Calculated properties

TiPdGe (#62) (under biaxial strain of -1.5% in the (100) plane) was studied in MACE-MPA-0 (machine-learned potential), where its strain energy per atom equals 5.384 meV atom⁻¹ and its average in-plane stress (σxx + σyy)/2 (tensile > 0) equals -3.739 GPa.

Ti₂CuAl (#47) (under biaxial strain of -1.5% in the (001) plane) was studied in r2SCAN, where its cell length a equals 2.827 Å, its lattice parameter b equals 3.883 Å, its unit cell dimension c equals 10.75 Å, its ρ_calc equals 5.239 g/cm3, its mean distance to the closest neighbouring atom equals 2.615 Å and its shortest center-to-vertex distance in the Al coordination polyhedron equals 2.657 Å.

InAl5P2As4 (P3m1) (-1.5% biaxial strain in the (0001) plane) was studied in HSE06, where its cell length a equals 3.950 Å, its unit cell dimension c equals 19.86 Å, its ρ_calc equals 3.784 g/cm3, its mean distance to the closest neighbouring atom equals 2.418 Å, its shortest center-to-vertex distance in the Al coordination polyhedron equals 2.371 Å and its maximum first-shell Al–neighbour separation r_max equals 2.454 Å.

Within r2SCAN, MnRh₂Cd₄ (#123) (same cell size and shape as MnRh₂Ga₄) is found to have a Debye temperature ΘD from the average sound velocity of 288.0 K.

Mg₂ScPd₉ (#166) (at p = 16 GPa) was studied in r2SCAN, where its cell length a equals 5.016 Å, its unit cell dimension c equals 25.61 Å, its ρ_calc equals 9.386 g/cm3, its mean distance to the closest neighbouring atom equals 2.615 Å, its shortest center-to-vertex distance in the Sc coordination polyhedron equals 2.896 Å and its maximum first-shell Sc–neighbour separation r_max equals 2.896 Å.

Ag₇Cu₃ (#12) (at p = 8 GPa) was studied in PBEsol, where its density of electronic states g(E) within roughly 0.2 eV on either side of the Fermi level equals 0.252 states/eV per atom.

Ca₂NiN₂ (#12) (-0.5% uniaxial strain parallel to [010]) was studied in r2SCAN, where its calculated E_gap equals 0.0 eV.

InSn2 (I4/mmm) was studied in vdW-DF3-opt1, where its heat of formation equals 0.0 eV atom⁻¹.

Sc₂FeAg (#123) was studied in vdW-DF-cx, where its calculated E_gap equals 0.0 eV.

MgBi₂O₄ (#12) was studied in PBEsol, where its electron effective mass equals 0.69 m0.

Within optB86b-vdW, CrFe₂Rh (#119) (remark: doubtful) is found to have a magnetization M of 0.7 μB/atom.

Within PBEsol, CuAl₂PSe₂ (#119) is found to have a calculated E_gap of 0.9 eV.

Within HLE17, Sb4AlN3As2 (Cm) is found to have a density of electronic states g(E) within roughly 0.2 eV on either side of the Fermi level of 0.125 states/eV per atom.

MgLaCo₂Sb₂ (#164) was studied in MS0, where its heat of formation equals -0.5 eV atom⁻¹.

YCrB₄ (#65) was studied in revTPSS (remark: doubtful: it includes the strain energy of another functional's geometry), where its heat of formation equals -0.7 eV atom⁻¹.

Within HSE06, Pb₃SnSe₄ (#121) is found to have a calculated E_gap of 0.0 eV.